Computed values

BaSr2CaIn4 (R-3m) | r²SCAN | bulk modulus: 30 GPa